| crystal | space group | system | method | largest wavenumber from the one-atom partial Hessian (rest of the lattice frozen) [cm^-1] | second-highest vibrational wavenumber from the single-atom partial Hessian (all other atoms frozen) [cm^-1] | single-atom vibrational frequency in the softest direction with all other atoms frozen [cm^-1] |
|---|---|---|---|---|---|---|
| hafnium dioxide (HfO2) | Pca2_1 | H_i–N_O complex, charge -2, at a 4-fold site of O, C1 symmetry, atom: the defect's N, with 4 Hf, 1 H and 1 O as neighbours | r²SCAN | 680 | 621 | 564 |
| 4H-carborundum | - | O_C–C_Si complex, 4H polytype, charge +2, Cs symmetry, atom: the defect's C, with 3 C as neighbours | r²SCAN | 839 | 835 | 702 |
| low quartz (silicon dioxide) | - | N_O center, charge 0, C1 symmetry, atom: the defect's N, with 2 Si as neighbours | r²SCAN | 974 | 450 | 329 |